First-principles data

| Formula | Functional | Remark | Result |
|---|---|---|---|
| individual Na adatom on the Ru(0001) slab with all fcc sites occupied by H atoms | transition-state theory on RPBE with r2SCAN+rVV10's prefactor | the same calculation in r2SCAN+rVV10 missed its lab check on barriers; only a scale, as the barrier is under 3 kT | single-path hopping rate in the most favourable direction at 250 °C 4.1e+11 s⁻¹; single-path hopping rate in the most favourable direction at 400 °C 6.7e+11 s⁻¹ |
| isolated Ru adatom on Cu(111) covered with 0.25 ML of Cl | transition-state theory on PBEsol | not checked against measurements; the search for paths was incomplete; a lower route may have been missed; a lower site may have been missed; the adatom is metastable, as it's lower once it enters or rearranges the surface; the added element's arrangement is assumed; the prefactor is assumed, and may be tenfold off | single-path hopping rate in the most favourable direction at 25 °C 390000 s⁻¹; single-path hopping rate in the most favourable direction at 100 °C 1.4e+07 s⁻¹; single-path hopping rate in the most favourable direction at 250 °C 8.6e+08 s⁻¹; single-path hopping rate in the most favourable direction at 400 °C 9.1e+09 s⁻¹ |
| S monomer on Zn(0001) | transition-state theory on RPBE with r2SCAN+rVV10's prefactor | the same calculation in r2SCAN+rVV10 missed its lab check on barriers | single-path hopping rate in the most favourable direction at 25 °C 5.1e+07 s⁻¹; single-path hopping rate in the most favourable direction at 100 °C 5.4e+08 s⁻¹; single-path hopping rate in the most favourable direction at 250 °C 8e+09 s⁻¹; single-path hopping rate in the most favourable direction at 400 °C 3.6e+10 s⁻¹ |
| a single Ge adatom on bare wurtzite ZnO(10-10) | transition-state theory on HSE06//r2SCAN+rVV10 with r2SCAN+rVV10's prefactor | the same calculation in r2SCAN+rVV10 missed its lab check on barriers; the adatom is metastable, as it's lower once it enters or rearranges the surface; the prefactor is assumed, and may be tenfold off | single-path hopping rate in the most favourable direction at 25 °C 1.1e+08 s⁻¹; single-path hopping rate in the most favourable direction at 100 °C 7.8e+08 s⁻¹; single-path hopping rate in the most favourable direction at 250 °C 7.4e+09 s⁻¹; single-path hopping rate in the most favourable direction at 400 °C 2.6e+10 s⁻¹ |
| a single B adatom on Pt(100) | transition-state theory on RPBE | the same calculation in r2SCAN+rVV10 missed its lab check on barriers; the saddle lies beneath the surface; the prefactor is assumed, and may be tenfold off | single-path hopping rate in the most favourable direction at 25 °C 2.7e-08 s⁻¹; single-path hopping rate in the most favourable direction at 100 °C 0.00041 s⁻¹; single-path hopping rate in the most favourable direction at 250 °C 27 s⁻¹; single-path hopping rate in the most favourable direction at 400 °C 13000 s⁻¹ |
| single Hf adatom supported on a WSe2 monolayer sheet | transition-state theory on r2SCAN+rVV10 | this method missed its lab check on barriers; the adatom is metastable, as it's lower once it enters or rearranges the surface | single-path hopping rate in the most favourable direction at 25 °C 300 s⁻¹; single-path hopping rate in the most favourable direction at 100 °C 35000 s⁻¹; single-path hopping rate in the most favourable direction at 250 °C 8e+06 s⁻¹; single-path hopping rate in the most favourable direction at 400 °C 1.6e+08 s⁻¹ |
| isolated Nb adatom on Nb(100) | transition-state theory on RPBE with r2SCAN+rVV10's prefactor | the same calculation in r2SCAN+rVV10 missed its lab check on barriers | single-path hopping rate in the most favourable direction at 25 °C 0.020 s⁻¹; single-path hopping rate in the most favourable direction at 100 °C 15 s⁻¹; single-path hopping rate in the most favourable direction at 250 °C 28000 s⁻¹; single-path hopping rate in the most favourable direction at 400 °C 1.9e+06 s⁻¹ |
| a single Co adatom on one layer of pseudomorphic Ir on Rh(111) | transition-state theory on PBEsol | not checked against measurements; the added element's arrangement is assumed | single-path hopping rate in the most favourable direction at 25 °C 1.4e+08 s⁻¹; single-path hopping rate in the most favourable direction at 100 °C 1.1e+09 s⁻¹; single-path hopping rate in the most favourable direction at 250 °C 1.1e+10 s⁻¹; single-path hopping rate in the most favourable direction at 400 °C 4e+10 s⁻¹ |
| V on graphene (one adsorbed atom) | transition-state theory on PBEsol with r2SCAN+rVV10's prefactor | the same calculation in r2SCAN+rVV10 missed its lab check on barriers; a closer site of lower spin may have been missed | single-path hopping rate in the most favourable direction at 25 °C 1e+06 s⁻¹; single-path hopping rate in the most favourable direction at 100 °C 1.8e+07 s⁻¹; single-path hopping rate in the most favourable direction at 250 °C 4.8e+08 s⁻¹; single-path hopping rate in the most favourable direction at 400 °C 2.9e+09 s⁻¹ |
| Ni monomer on Ta(100) | transition-state theory on PBEsol with r2SCAN+rVV10's prefactor | the same calculation in r2SCAN+rVV10 missed its lab check on barriers | single-path hopping rate in the most favourable direction at 25 °C 1.6e-10 s⁻¹; single-path hopping rate in the most favourable direction at 100 °C 4.9e-06 s⁻¹; single-path hopping rate in the most favourable direction at 250 °C 0.64 s⁻¹; single-path hopping rate in the most favourable direction at 400 °C 440 s⁻¹ |
| isolated Pd adatom on clean β-Si3N4(0001) | transition-state theory on PBEsol with r2SCAN+rVV10's prefactor | the same calculation in r2SCAN+rVV10 missed its lab check on barriers; the surface is metastable, as it has a lower form | single-path hopping rate in the most favourable direction at 25 °C 4.3e-26 s⁻¹; single-path hopping rate in the most favourable direction at 100 °C 2.1e-18 s⁻¹; single-path hopping rate in the most favourable direction at 250 °C 1.3e-09 s⁻¹; single-path hopping rate in the most favourable direction at 400 °C 9.1e-05 s⁻¹ |
| single Ta atom adsorbed on the Ni(111) surface at a biaxial tensile strain of 1.5% | transition-state theory on r2SCAN+rVV10 with RPBE's prefactor | not checked against measurements | single-path hopping rate in the most favourable direction at 25 °C 5.2e+09 s⁻¹; single-path hopping rate in the most favourable direction at 100 °C 1.8e+10 s⁻¹; single-path hopping rate in the most favourable direction at 250 °C 7.3e+10 s⁻¹ |
| Ga monomer on Ag(111) | transition-state theory on RPBE with r2SCAN+rVV10's prefactor | the same calculation in r2SCAN+rVV10 missed its lab check on barriers; only a scale, as the barrier is under 3 kT | single-path hopping rate in the most favourable direction at 25 °C 4.2e+11 s⁻¹; single-path hopping rate in the most favourable direction at 100 °C 5.3e+11 s⁻¹; single-path hopping rate in the most favourable direction at 250 °C 6.8e+11 s⁻¹; single-path hopping rate in the most favourable direction at 400 °C 7.9e+11 s⁻¹ |
| isolated Sn adatom on a 1T-HfS2 monolayer | transition-state theory on PBEsol with r2SCAN+rVV10's prefactor | the same calculation in r2SCAN+rVV10 missed its lab check on barriers | single-path hopping rate in the most favourable direction at 25 °C 110000 s⁻¹; single-path hopping rate in the most favourable direction at 100 °C 3.4e+06 s⁻¹; single-path hopping rate in the most favourable direction at 250 °C 1.8e+08 s⁻¹; single-path hopping rate in the most favourable direction at 400 °C 1.6e+09 s⁻¹ |
| a single Pt adatom on W(110) under 3% of biaxial tension | transition-state theory on RPBE with r2SCAN+rVV10's prefactor | not checked against measurements | single-path hopping rate in the most favourable direction at 25 °C 1900 s⁻¹; single-path hopping rate in the most favourable direction at 100 °C 96000 s⁻¹; single-path hopping rate in the most favourable direction at 250 °C 8.6e+06 s⁻¹; single-path hopping rate in the most favourable direction at 400 °C 1e+08 s⁻¹ |
| a single Au adatom on monolayer MoSe2 | transition-state theory on r2SCAN+rVV10 | this method missed its lab check on barriers; only a scale, as the barrier is under 3 kT | single-path hopping rate in the most favourable direction at 25 °C 6.3e+10 s⁻¹; single-path hopping rate in the most favourable direction at 100 °C 8.1e+10 s⁻¹; single-path hopping rate in the most favourable direction at 250 °C 1.1e+11 s⁻¹; single-path hopping rate in the most favourable direction at 400 °C 1.2e+11 s⁻¹ |
| lone Na adatom on the H-terminated 4H-SiC(0001) surface, one H per top-layer Si | transition-state theory on HSE06//r2SCAN+rVV10 with r2SCAN+rVV10's prefactor | the same calculation in r2SCAN+rVV10 missed its lab check on barriers; the program warned about an electronic state; may depend on the cell and k-mesh; only a scale, as the barrier is under 3 kT | single-path hopping rate in the most favourable direction at 25 °C 1.3e+12 s⁻¹; single-path hopping rate in the most favourable direction at 100 °C 1.5e+12 s⁻¹; single-path hopping rate in the most favourable direction at 250 °C 1.7e+12 s⁻¹; single-path hopping rate in the most favourable direction at 400 °C 1.8e+12 s⁻¹ |
| Si_1 on clean TaC(100) | transition-state theory on r2SCAN+rVV10 | this method missed its lab check on barriers | single-path hopping rate in the most favourable direction at 25 °C 20 s⁻¹; single-path hopping rate in the most favourable direction at 100 °C 3300 s⁻¹; single-path hopping rate in the most favourable direction at 250 °C 1.2e+06 s⁻¹; single-path hopping rate in the most favourable direction at 400 °C 3e+07 s⁻¹ |
| a single Ga adatom on Mo(110) | transition-state theory on RPBE with r2SCAN+rVV10's prefactor | the same calculation in r2SCAN+rVV10 missed its lab check on barriers | single-path hopping rate in the most favourable direction at 25 °C 1.4e+06 s⁻¹; single-path hopping rate in the most favourable direction at 100 °C 2.6e+07 s⁻¹; single-path hopping rate in the most favourable direction at 250 °C 7.1e+08 s⁻¹; single-path hopping rate in the most favourable direction at 400 °C 4.5e+09 s⁻¹ |
| Sb_1 on clean TiC(100) | transition-state theory on RPBE with r2SCAN+rVV10's prefactor | the same calculation in r2SCAN+rVV10 missed its lab check on barriers | single-path hopping rate in the most favourable direction at 25 °C 4.6e+08 s⁻¹; single-path hopping rate in the most favourable direction at 100 °C 2.7e+09 s⁻¹; single-path hopping rate in the most favourable direction at 250 °C 2e+10 s⁻¹; single-path hopping rate in the most favourable direction at 400 °C 6e+10 s⁻¹ |
| single Mg adatom on 1L h-BN | transition-state theory on rev-vdW-DF2 | the same calculation in r2SCAN+rVV10 missed its lab check on barriers; a barrier under about 0.01 eV isn't resolved; the prefactor is assumed, and may be tenfold off; only a scale, as the barrier is under 3 kT | single-path hopping rate in the most favourable direction at 25 °C 6.2e+12 s⁻¹; single-path hopping rate in the most favourable direction at 100 °C 7.8e+12 s⁻¹; single-path hopping rate in the most favourable direction at 250 °C 1.1e+13 s⁻¹; single-path hopping rate in the most favourable direction at 400 °C 1.4e+13 s⁻¹ |
| single Co adatom on the Al(111) surface alloy with 25 at.% Zr in the outermost layer | transition-state theory on r2SCAN+rVV10 | not checked against measurements; the adatom is metastable, as it's lower once it enters or rearranges the surface; functionals disagree on its spin; the added element's arrangement is assumed | single-path hopping rate in the most favourable direction at 25 °C 7e+07 s⁻¹; single-path hopping rate in the most favourable direction at 100 °C 6.8e+08 s⁻¹; single-path hopping rate in the most favourable direction at 250 °C 9.1e+09 s⁻¹; single-path hopping rate in the most favourable direction at 400 °C 3.8e+10 s⁻¹ |
| one Y atom adsorbed on θ-TaN(0001) with NH occupying every site of the next N layer | transition-state theory on RPBE | the same calculation in r2SCAN+rVV10 missed its lab check on barriers; it has partly or wholly broken a bond of the surface; an idealized termination; the prefactor is assumed, and may be tenfold off | single-path hopping rate in the most favourable direction at 25 °C 6.8e-16 s⁻¹; single-path hopping rate in the most favourable direction at 100 °C 3.6e-10 s⁻¹; single-path hopping rate in the most favourable direction at 250 °C 0.0013 s⁻¹; single-path hopping rate in the most favourable direction at 400 °C 5.8 s⁻¹ |
| a single C adatom on bare CoSi2(111), ending in a Si-Co-Si trilayer | transition-state theory on rev-vdW-DF2 with r2SCAN+rVV10's prefactor | the same calculation in r2SCAN+rVV10 missed its lab check on barriers | single-path hopping rate in the most favourable direction at 25 °C 62 s⁻¹; single-path hopping rate in the most favourable direction at 100 °C 11000 s⁻¹; single-path hopping rate in the most favourable direction at 250 °C 4e+06 s⁻¹; single-path hopping rate in the most favourable direction at 400 °C 1e+08 s⁻¹ |